{"compound": "methylated amorphous SiO2 (a model of SiOCH), with 2.8 Si-CH3 and 1.4 OH per nm²", "system": "reaction OH* + PhSH → SPh* + H2O (PhSH = benzenethiol), 1.45 nm² cell", "method": "r2SCAN+rVV10", "remark": "one patch of a glass that a learned potential made; the slab may have a lower form", "bond distance of the new Si-S bond in the final state [Å]": 2.12}